{"formula": "tetragonal ZnInAlSe4", "sg": "I-4", "xc": "DFT-HSE06", "calculated band gap [eV]": 2.32}
{"formula": "orthorhombic Cs2Li2HfTe4", "sg": "C222", "xc": "r²SCAN+rVV10", "calculated band gap [eV]": 2.12}
{"formula": "rhombohedral RbNaO", "sg": "R-3m", "xc": "DFT-HSE06", "calculated band gap [eV]": 2.07}
{"formula": "tetragonal NaAgI2", "sg": "I4_1/amd", "xc": "DFT-HSE06", "calculated band gap [eV]": 2.99}
{"formula": "orthorhombic ordered VSb0.5P0.5", "sg": "Cmcm", "xc": "DFT-r2SCAN", "calculated band gap [eV]": 0.00}
{"formula": "orthorhombic Li4Cu2S3", "sg": "Cmcm", "xc": "DFT-HSE06", "calculated band gap [eV]": 2.91}
{"formula": "monoclinic NaFe(AsO4)F", "sg": "C2/c", "xc": "r²SCAN+U", "calculated band gap [eV]": 2.69}
{"formula": "defect chalcopyrite CdIn2Te4", "sg": "I-4", "xc": "an optimally tuned hybrid with spin-orbit coupling", "calculated band gap [eV]": 1.59, "experiment": "band gap 1.15 eV (indirect)"}
{"formula": "Os2Al3", "sg": "I4/mmm", "xc": "DFT-PBE", "calculated band gap [eV]": 0.00}
{"formula": "rhombohedral AcAgO2", "sg": "R-3m", "xc": "DFT-r2SCAN", "calculated band gap [eV]": 2.90}
{"formula": "trigonal Be3CrO5H", "sg": "P-3m1", "xc": "r²SCAN+rVV10", "calculated band gap [eV]": 2.54}
{"formula": "cubic LiRhAl2", "sg": "Fm-3m", "xc": "DFT-PBE", "calculated band gap [eV]": 0.00}